First-principles data

Compound; Space group; Theory; Result
SrNi2Al; P63/mmc; r2SCAN meta-GGA; "unscreened Drude plasma energy 4.87 eV; minimum unscreened plasma energy over polarizations 2.17 eV; energy of the lowest-lying plasmon 5.71 eV; −Re(ε)/Im(ε) at a wavelength of 633 nm 0.22; solar absorptance of an opaque sample 41 %; T_vis of a 10 nm film 35 %"
Y4Rh2Zn; P4/mmm; r2SCAN meta-GGA; "average QTAIM charge of Y 1.48 e; average QTAIM charge of Rh -2.46 e; average QTAIM charge of Zn -0.98 e"
HfRhPt2; P4/mmm; r2SCAN meta-GGA; B0 250 GPa
ordered RhGe0.75Si0.25; Pm; r2SCAN meta-GGA; "L* 76; a* value -3; color parameter b* 0.00; CIELAB chroma 3"
KHTeO3; P-1; r2SCAN meta-GGA; energy spacing of the two uppermost valence bands 0.69 eV
ordered Au7Sn0.5Ge0.5; Amm2; r2SCAN meta-GGA; "Bader volume averaged over Au sites 18.2 Å^3; Bader volume averaged over Sn sites 16.9 Å^3; Bader volume averaged over Ge sites 15.8 Å^3"
RuPdCuGe; F-43m; r2SCAN meta-GGA; E_f -0.17 eV atom⁻¹
Rb2KCuF6; I4/m; r2SCAN meta-GGA; "ΔE_hull 0.0 meV atom⁻¹; cohesive energy Ec 3.73 eV atom⁻¹; D_calc 3.84 g/cm^3"